First-principles data

r2SCAN run on hexagonal lanthana [P-3m1], substitutional aluminum impurity at the lanthanum site neighboring a substitutional germanium impurity at the lanthanum site (Al_La–Ge_La), charge -1, C1 but nearly Cs symmetry finished: average distance between the defect Al atom and 4 neighboring O atoms = 1.799 angstrom, net integrated spin magnetization = 0 Bohr magnetons